Computed values

an N vacancy near the heterointerface of Al0.25Ga0.75N grown pseudomorphically on GaN(0001) (1.6 Å into the GaN from interface 1, the Ga face, (0001), of GaN against Al0.25Ga0.75N, at a site bonded to 4 Ga) was studied in HSE06 (remark: one site in one model), where its total spin moment in charge state +2 equals 1 Bohr magnetons, its d(Ga–Ga), shortest across the vacancy in the +2 charge state equals 3.51 Å and its peak single-atom spin from Hirshfeld population analysis, on Ga, in the +2 charge state equals 0.15 Bohr magnetons.

Within HSE06, a Ge dangling bond backed by two Si and one Ge near the interface of SiO2 on relaxed Si0.25Ge0.75(001) (1.4 Å into the Si0.25Ge0.75 from interface 1) (remark: one site in one model) is found to have a total spin moment in charge state +1 of 0.00 Bohr magnetons, a distance from the Ge atom to its nearest bonded neighbor, Si, in the +1 charge state of 2.36 Å and a net atomic charge on the Ge atom from IAO population analysis, charge state +1 of 0.20 e.